harmonic transition-state theory on optB88-vdW//rev-vdW-DF2 gives the reaction Mo(CH2CHCH2)Cp(CO)2* → Mo(CH2CHCH2)(CO)2* + (Cp)* on Mo(110) precovered with 2.9 CH2CHCH2 per nm² (1.75 nm² cell) (remark: the same calculation in rev-vdW-DF2 missed its lab check on clean surfaces' barriers; the layer rearranges into a higher form than its reference, and a lower one may exist; an adsorbed state may be short-lived; the search may have missed a lower arrangement of the layer; a lower path may have been missed; only an estimate, as no saddle converged; may be too fast, as any rise to the separated fragments isn't counted; DFT didn't follow the whole path) a log10 kf(200 °C) in s⁻¹ of -15.4, a log10 kf(300 °C) in s⁻¹ of -10.0 and a log10 kf(400 °C) in s⁻¹ of -6.3.
harmonic transition-state theory on r2SCAN+rVV10//rev-vdW-DF2 predicts that the reaction Ru(EtCp)(dmpd)* + O* → Ru(dmpd)* + cyclo[C(CH2CH3)(O)CHCHCHCH]* on Ru(0001) (dmpd: 2,4-dimethylpentadienyl) (remark: the same calculation in rev-vdW-DF2 missed its lab check on barriers; an adsorbed state has a lower form, perhaps behind a barrier; a lower path, on which other bonds change too, may exist; a lower minimum lies just before the saddle; only an estimate, as no saddle converged) has a log10 of the site-normalized forward rate constant in s⁻¹ at unit coverages, 200 °C of -13.2, a log10 of the site-normalized forward rate constant in s⁻¹ at unit coverages, 300 °C of -8.4 and a log10 of the site-normalized forward rate constant in s⁻¹ at unit coverages, 400 °C of -5.1.